{"formula": "clean Ru(0001)", "case": "reaction [C4H9S]* + AlCl3 → Cl* + [C4H9S]AlCl2 at a full inhibitor layer of butanethiol (bound by BuSH → C4H9S* + ½ H2; 5.7 per nm²), simulation cell cross-section 1.57 nm²", "xc": "rev-vdW-DF2//r²SCAN+rVV10", "remark": "not checked against measurements", "reaction energy from the separated reactants to the adsorbed products [eV]": 0.91}
{"formula": "Zn-site vacancy defect within a 180° ferroelectric domain wall lying in the (21-30) plane of wurtzite ZnO", "case": "IDB* domain wall, kink-to-kink distance 2½ cells, step carried by the kinks already present, charge state q = -2, planar defect density of 1 per 89 Å² of wall", "xc": "r²SCAN+rVV10", "remark": "not checked against measurements; uncorrected for its images' field, which can attract the wall", "defect-to-DW binding energy (positive means attraction) [eV]": 0.369, "energy difference between the two domains (absolute value) [eV]": 0.000}
{"formula": "unsupported 4-cation-layer HfO2 (001) slab cleaved from the monoclinic P21/c phase", "case": "relaxed in-plane lattice parameters, as-cut surface areas, clean surfaces", "xc": "r²SCAN+rVV10", "remark": "not checked against measurements; the film left that phase as it relaxed, and what it became depends on the search", "mean bond distance from surface O to its 2 nearest-neighbor cations [Å]": 1.97, "average Bader charge of 2-fold coordinated surface O [e]": -1.23, "mean bond distance from surface O to its 4 nearest-neighbor cations [Å]": 2.21, "average Bader charge of 4-fold coordinated surface O [e]": -1.36}
{"formula": "orthorhombic LuRuB4", "sg": "Pbam", "case": "geometry optimized at the r²SCAN level, axis convention c < a < b", "xc": "r²SCAN + spin-orbit coupling + Boltzmann transport with a constant relaxation time", "remark": "the same calculation in r2SCAN missed its lab check on Hall coefficients for a constant mean free path", "ordinary RH at 295 K (H ∥ a, low-field limit, negative if electron-like) [×10⁻¹⁰ m³/C]": -4.10, "weak-field ordinary Hall coefficient at 295 K with the magnetic field along the b axis [×10⁻¹⁰ m³/C]": -4.26, "low-field ordinary RH (295 K, H ∥ c) [×10⁻¹⁰ m³/C]": -9.88, "orientation-averaged normal Hall coefficient at 295 K (low field, negative for n-type conduction) [×10⁻¹⁰ m³/C]": -6.08}